GaAs (F-43m), As vacancy at the Ga core of the perfect 60° dislocation, Burgers vector 1/2⟨110⟩, line along ⟨110⟩, glide plane (111), core structure: glide set, with a 5/7 ring and a single period, one defect per 16.0 Å of line by HSE06 on r2SCAN geometries (remark: the same calculation in r2SCAN missed its lab check in Si; includes the potential of a charged line, which depends on the cell) => binding energy to the dislocation (positive if they attract, Fermi level 0.17 eV above the valence band) 1.37 eV, binding energy to the dislocation (positive if they attract, Fermi level 1.08 eV above the valence band) 2.27 eV
Ge (Fd-3m), N on Ge's site at the perfect screw dislocation, Burgers vector 1/2⟨110⟩, line along ⟨110⟩, core structure: glide set, reconstructed with a double period, one defect per 16.1 Å of line by dielectric-dependent r2SCAN hybrid on r2SCAN geometries (remark: the same calculation in r2SCAN missed its lab check in Si; an electronic state is unsure) => binding energy to the dislocation (positive if they attract, charge -1) 1.65 eV
InP (F-43m), Cu on In's site at the P core of the 30° Shockley partial, Burgers vector 1/6⟨112⟩, line along ⟨110⟩, glide plane (111), core structure: glide set, with its core atoms paired along the line, one defect per 16.7 Å of line by HSE06 on r2SCAN geometries (remark: the same calculation in r2SCAN missed its lab check in Si; includes the potential of a charged line, which depends on the cell) => binding energy to the dislocation (positive if they attract, Fermi level at mid-gap, charge -1 at the core and -2 in the bulk) 0.67 eV, binding energy to the dislocation (positive if they attract, charge -1) 0.70 eV, binding energy to the dislocation (positive if they attract, charge -2) 0.48 eV
SiC (P63mc), P on C's site at the C core of the basal 90° Shockley partial, 4H polytype, Burgers vector 1/3⟨1-100⟩, line along ⟨11-20⟩, glide plane (0001), core structure: glide set, with the double-period reconstruction, one defect per 12.3 Å of line by r²SCAN (remark: this method missed its lab check in Si) => binding energy to the dislocation (positive if they attract, Fermi level 0.48 eV above the valence band) 1.77 eV, binding energy to the dislocation (positive if they attract, Fermi level 2.4 eV above the valence band) 2.29 eV
Si (Fd-3m), interstitial Mn at the Frank partial of interstitial type, Burgers vector 1/3⟨111⟩, line along ⟨110⟩, fault plane (111), core structure: 5/7 ring, with every atom fourfold, one defect per 15.4 Å of line by HSE06 on r2SCAN geometries (remark: the same calculation in r2SCAN missed its lab check) => binding energy to the dislocation (positive if they attract, charge +1) 0.76 eV, binding energy to the dislocation (positive if they attract, charge 0) 1.01 eV
GaSb (F-43m), C on Sb's site at the Ga core of the 90° Shockley partial, Burgers vector 1/6⟨112⟩, line along ⟨110⟩, glide plane (111), core structure: glide set, with the double-period reconstruction, one defect per 17.3 Å of line by r²SCAN (remark: this method missed its lab check in Si; includes the potential of a charged line, which depends on the cell) => binding energy to the dislocation (positive if they attract, charge -1) 0.20 eV
Ta (Im-3m), Ir on Ta's site at the 1/2⟨111⟩ 71° mixed dislocation, Burgers vector 1/2⟨111⟩, line along ⟨111⟩, glide plane (110), one defect per 8.5 Å of line by PBEsol (remark: the same calculation in r2SCAN missed its lab check) => binding energy to the dislocation (positive if they attract) 0.24 eV